## Li2HgGeS2Se2 [Fmm2], +2% (001) biaxial strain
SCAN+rVV10 results
calculated band gap E<sub>g</sub>: 1.31 eV

## InSbTe<sub>2</sub> [#74]
PBEsol results
calculated band gap E<sub>g</sub>: 0.00 eV

## C<sub>6</sub>H<sub>2</sub>B<sub>2</sub>Cl<sub>2</sub>S<sub>4</sub> [#2], at 2 GPa
GW (G₀W₀@PBEsol) results
calculated band gap E<sub>g</sub>: 4.72 eV

## KAg3CdC6N6 [P312]
HSE06 results
calculated band gap E<sub>g</sub>: 3.97 eV